scandium aluminum oxide (Sc3AlO6) (R-3, No. 148); r2SCANh; calculated smallest direct gap: 6.02 eV; mass density: 3.92 g/cc; signed distance to the hull of all other phases (positive above): 0 meV/atom
MnV3O(OH)10·H2O (P1); r2SCAN+U+rVV10; calculated smallest direct gap: 1.27 eV
RbCa(OH)3 (P1); HSE; calculated smallest direct gap: 5.83 eV
hafnium titanium oxide (Hf2TiO6) (P2_1/c, No. 14), non-spin-polarized; HSE; calculated smallest direct gap: 4.30 eV; mass density: 8.46 g/cc
Te6Br2Cl2 (P-1, No. 2); HSE; calculated smallest direct gap: 1.37 eV
CdSbAsO6 (P312, No. 149); HSE; calculated smallest direct gap: 4.15 eV
cesium copper telluride (CsCuTe) (Cmcm, No. 63); HSEsol; calculated smallest direct gap: 2.68 eV; mass density: 4.54 g/cc; signed distance to the hull of all other phases (positive above): 110 meV/atom
K2V(BO3)2 (R-3m); HSE; calculated smallest direct gap: 2.96 eV